Calculated properties

Calculations on Zr2NbGa (P4/mmm) with r2SCAN meta-GGA yield an electrons per atom (filled shells, Zr 4d) of 3.1, a band centre from the Fermi level (filled shells, Zr 4d) of -1.45 eV, an electrons per atom (filled shells, Nb 4d) of 4.3, a band centre from the Fermi level (filled shells, Nb 4d) of -1.20 eV, an electrons per atom (filled shells, Ga 4s) of 1.1 and a band centre from the Fermi level (filled shells, Ga 4s) of -6.54 eV.
With r2SCAN meta-GGA, we obtain for Mg2IrGa (P63/mmc) a bulk modulus of 104 GPa.
With r2SCAN meta-GGA, we obtain for orthorhombic Co5 Ga1 Y12 (Immm, no. 71) a states at the Fermi level per eV per atom of its element (Y 4d) of 0.58, a states at the Fermi level per eV per atom of its element (Co 3d) of 0.39, a states at the Fermi level per eV per atom of its element (Ga 4s) of 0.017 and a states at the Fermi level per eV per atom of its element (Ga 4p) of 0.37.
With r2SCAN+rVV10, we obtain for orthorhombic C2H4Cl2 (Pnma, no. 62) a theoretical least direct gap of 5.67 eV.